WPt₈ (I4/mmm) by PET-OMAD-S (machine-learned potential) -> VRH shear modulus G 87.62 GPa, E_Hill 237.3 GPa, elastic constant C11 394.3 GPa, elastic constant C12 186.1 GPa, elastic constant C13 229.5 GPa, elastic constant C33 359.1 GPa
La₃Pt₄Cd₄ (Immm) by PET-OMAD-S (machine-learned potential) -> VRH shear modulus G 14.99 GPa, E_Hill 42.57 GPa, frequency of the highest optical mode at Γ in the computed cell 160.6 cm^-1, Hill-averaged Poisson ratio 0.420, longitudinal wave speed cL in a polycrystal 3.148 km s⁻¹, polycrystalline transverse sound velocity 1.168 km s⁻¹
Y₂CSe (R-3m) by r²SCAN -> VRH shear modulus G 73.07 GPa, E_Hill 177.2 GPa, elastic constant C11 199.3 GPa, elastic constant C12 56.47 GPa, elastic constant C13 53.55 GPa, elastic constant C33 199.6 GPa
Fe₄PdPt₄ (I4/mmm) by MACE-MPA-0 (machine-learned potential) -> VRH shear modulus G 82.27 GPa, E_Hill 216.6 GPa, elastic constant C11 321.1 GPa, elastic constant C12 113.2 GPa, elastic constant C13 161.6 GPa, elastic constant C33 255.5 GPa
HgZn₂S₃ (P3m1) by Stillinger-Weber (force field) -> VRH shear modulus G 27.06 GPa, E_Hill 73.47 GPa, elastic constant C11 128.8 GPa, elastic constant C12 66.18 GPa, elastic constant C13 64.11 GPa, elastic constant C33 126.7 GPa
Sc₂BiS (R-3m) by MACE-MPA-0 (machine-learned potential) -> VRH shear modulus G 36.55 GPa, E_Hill 94.50 GPa, elastic constant C11 110.8 GPa, elastic constant C12 43.02 GPa, elastic constant C13 65.31 GPa, elastic constant C33 123.5 GPa
FrK₂NbO₄ (I-42m) by PET-MAD-S 1.6 (machine-learned potential) -> VRH shear modulus G 9.29 GPa, E_Hill 25.59 GPa, elastic constant C11 70.20 GPa, elastic constant C12 22.07 GPa, elastic constant C13 25.84 GPa, elastic constant C33 37.68 GPa
ScCr₂Te₄ (C2/m) by SevenNet-0 (machine-learned potential) -> VRH shear modulus G 21.45 GPa, E_Hill 54.46 GPa, Hill-averaged Poisson ratio 0.270, longitudinal wave speed cL in a polycrystal 3.387 km s⁻¹, polycrystalline transverse sound velocity 1.902 km s⁻¹, θD from elastic constants 211.7 K